rhodium aluminide (RhAl) (space group #221), Ge diffusing by the vacancy mechanism, on Rh's site, paired with a vacancy of Rh | PBEsol on r2SCAN geometries (remark: the same calculation in r2SCAN missed its lab check; an upper bound) | Q at fixed vacancy concentration: 3.26 eV
hydroxylated monoclinic HfO2(-111) surface (2.3 terminal OH/nm², 2.3 bridging OH/nm²), I atom (bonded to H, and to Hf of the surface) of intact adsorbed HI, coverage 0.76 per nm² | PBEsol ΔSCF on r2SCAN+rVV10 geometries (remark: its lab check passed, but had no case like this; at best metastable, as a reacted form is lower) | I 3d5/2 core-level binding energy (CLBE, from the surface's pre-adsorption vacuum level, aligned to one measured peak): 626.23 eV
gas-phase decomplexation of pyridine from ScCl3(py), py: pyridine | PBE0-D3(BJ)//ωB97X-D3(BJ) (remark: not checked against measurements) | BDE at 0 K: 1.72 eV
hydroxylated α-Al2O3(0001), with 15.3 bridging OH per nm², reaction O-H* + Al(acac)3 → O-Al(acac)2* + Hacac (first ligand exchange), 1.37 nm² cell | r2SCAN+rVV10 (remark: this method missed its lab check on barriers; a higher saddle may lie on the way; crowded by its periodic images; other bonds change too) | E(TS) − E(adsorbed reactants): 0.95 eV | transition-state energy relative to the separated reactants: -0.53 eV | reverse barrier from the adsorbed products: 0.05 eV